First-principles data

Compound & Symmetry & Case & Theory & Remark & Defect formation energy [eV] \\
\hline
Mg$_{4}$Au$_{2}$Ag$_{3}$ & P$\bar{3}$m1 & neutral Mg$_{\mathrm{Ag}}$ center (8-fold site), 36-atom cell, from the pure elements & r2SCAN & - & 0.2 \\
SnGeTe$_{2}$ & Cm & neutral v$_{\mathrm{Te}}$ center (site 6 of 8), 48-atom cell, from the pure elements & PBEsol & - & 2.1 \\
ScInO$_{3}$ & R3 & neutral v$_{\mathrm{In}}$ center (site 2 of 2), 40-atom cell, from the pure elements & AM05 & doubtful: it includes the strain energy of another functional's geometry & 7.9 \\
InAl3B2P6 & P1 & neutral P vacancy (site 1 of 6), 24-atom cell, from the pure elements & r²SCAN+rVV10 & - & 3.9 \\
AgTlI$_{2}$ & I4/mcm & neutral I$_{\mathrm{i}}$ center, 32-atom cell, from the pure elements & PBEsol & - & 1.2 \\
GaAlBN$_{3}$ & Cmc2$_{1}$ & neutral Al$_{\mathrm{Ga}}$ center, 24-atom cell, from the pure elements & HSE06 & doubtful: it includes the strain energy of another functional's geometry & -2.0 \\
HfRhSn & P$\bar{6}$2c & neutral Sn$_{\mathrm{Rh}}$ center (9-fold site), 36-atom cell, from the pure elements & AM05 & doubtful: it includes the strain energy of another functional's geometry & 3.9 \\
V$_{3}$SiC & Pnma & neutral Va$_{\mathrm{Si}}$ center, 40-atom cell, from the pure elements & PBEsol & - & 3.8 \\
Pb$_{8}$S$_{7}$Se & Cmmm & neutral Pb$_{\mathrm{i}}$ center, 32-atom cell, from the pure elements & LDA & doubtful: it includes the strain energy of another functional's geometry & 2.6 \\
BaPbSn2O6 & Pmm2 & neutral O vacancy (site 4 of 4), 40-atom cell, from the pure elements & PBEsol & - & 3.9 \\
WCr$_{4}$ & I4/m & neutral W$_{\mathrm{Cr}}$ center, 25-atom cell, W-rich & PBEsol & - & 0.4 \\
BaPdRhGe$_{2}$ & I$\bar{4}$m2 & neutral H$_{\mathrm{i}}$ center, 25-atom cell, from the pure elements & r²SCAN+SOC & doubtful: it includes the strain energy of another functional's geometry & 0.5 \\